Calculated properties

Crystal & Space group & Case & Theory & Remark & Result \\
\hline
monoclinic Se5 Te1 & C2 & (100) slab, t_film = 5.3 Å & LDA & doubtful: it includes the strain energy of another functional's geometry & specific surface energy 0.41 J m-2 \\
rhombohedral Ir1 O12 Sc6 & R-3 & - & optB88-vdW & - & largest atomic spin magnetic moment 1.529 μ_B \\
triclinic Bi3 Sb3 Se2 Te7 & P1 & Se_{i}[0] center, pure-element reservoirs, 30-atom supercell & r2SCAN+D3(BJ) & - & ΔE_f 0.95 eV \\
tetragonal Au1 Cs1 H3 & I4/mmm & (100) slab, t_film = 9.3 Å & r2SCAN & - & specific surface energy 0.17 J m-2 \\